crystal; symmetry; system; method; remark; result
fluorite-type cobalt disilicide; -; neutral silicon vacancy, periodic cell with 24 atoms; DFT-PBE; -; DOS within ~0.4 eV of EF 0.438 states/eV per atom
InGaSe2; P4/mmm; silicon-for-gallium substitution, 12.5% Si substitution; rev-vdW-DF2; -; DOS within ~0.4 eV of EF 0.366 states/eV per atom
YAuSn; P63mc; -; DFT-PBEsol; -; DOS within ~0.4 eV of EF 0.221 states/eV per atom
Ti2MoIrSi4; Pm; neutral silicon vacancy (next to 2 Ir, 1 Mo, 2 Si and 4 Ti), periodic cell with 32 atoms; DFT-PBE; doubtful: the average over energy may be far from the value at the Fermi level itself, and can even change the other way; DOS within ~0.4 eV of EF 0.641 states/eV per atom
W4Ni3; Fmm2; manganese-for-tungsten substitution (site 4 of 4), 12.5% Mn substitution; DFT-PBE; -; "DOS within ~0.4 eV of EF 0.889 states/eV per atom; spin polarisation of the electronic states near the Fermi level 3.80 %; cell spin magnetic moment 1.851 Bohr magnetons; maximum local spin moment 2.016 Bohr magnetons"
Zn3Al5; P2/m; -; DFT (LDA); doubtful: the k-mesh, or the interpolation on it, may be too coarse; DOS within ~0.4 eV of EF 0.318 states/eV per atom
Ti3Ir3GeSi2; P3; neutral iridium-on-silicon antisite defect (next to 6 Ir and 3 Ti), periodic cell with 27 atoms; vdW-DF-C09; -; DOS within ~0.4 eV of EF 0.583 states/eV per atom
HfTaC2; R-3m; F substituting for C, 1 in 14; r2SCAN+D3(BJ)-ATM; -; DOS within ~0.4 eV of EF 0.246 states/eV per atom
TaW3S7Se; P3m1; -; PBE+D3(BJ); -; DOS within ~0.4 eV of EF 0.177 states/eV per atom
Hf4ZrN5; I4/mmm; tin-for-hafnium substitution (site 2 of 2), 25% Sn substitution; DFT-PBEsol; -; DOS within ~0.4 eV of EF 0.252 states/eV per atom
Ti6GaAl5; C2/m; -; PW91; -; DOS within ~0.4 eV of EF 0.848 states/eV per atom
HfZr2WO8; P-4m2; -; r2SCAN+D3(BJ); -; "DOS within ~0.4 eV of EF 0.284 states/eV per atom; energy of mixing ΔE_mix (reference states: Hf3WO8 and Zr3WO8, both in space group P-4m2) -0.528 meV atom⁻¹"